Task: estimate the LDA result for the (010) surface plane of Pb4SSeTe2 (C2/m) (film thickness 6.6 Å).
Answer: vacuum work function 4.4 eV

Task: estimate the MS-PBEl result for the (001) surface plane of PdTi4 (I4/mmm) (film thickness 8.5 Å).
Answer: vacuum work function 3.2 eV

Q: What does r²SCAN+rVV10 give for the (110) surface plane of In5NiPd4 (P4/mmm) (film thickness 9.0 Å)?
A: The vacuum work function is 4.6 eV.

Task: estimate the optB86b-vdW result for the (100) surface of Ru2CuAl3 (P4/nmm) (10.6 Å film).
Answer: vacuum work function 5.0 eV